First-principles data

Y(0001) on NbB(010) (CrB structure) was studied in r2SCAN+rVV10, where its work of separation W_sep equals 3.32 J/m², its interfacial work of adhesion (bounded above by 2γ of the metal) equals 2.42 J/m², its angle of contact equals 0 degrees and its equilibrium interfacial distance d0 equals 2.25 Å.
Within r2SCAN, interstitial Cl at the NiGe(212)/Ge(001) interface (1.55·10¹⁴ at./cm²) (remark: another sort of site lies lower; the Fermi level reaches a band edge; an idealized interface; this method failed its lab check) is found to have an n-type Schottky barrier height of 0.24 eV and a Schottky barrier height to p-type material, φBp of 0.12 eV.
the Ni(001)–LiYF4(112) interface was studied in r2SCAN+rVV10, where its equilibrium interfacial distance d0 equals 1.96 Å.
Within r2SCAN+rVV10, a bilayer with GaS on top of In2Se3-oct is found to have an Eb of 12.46 meV/Å², an interlayer distance d of 3.466 Å and an interface dipole barrier of -0.123 eV.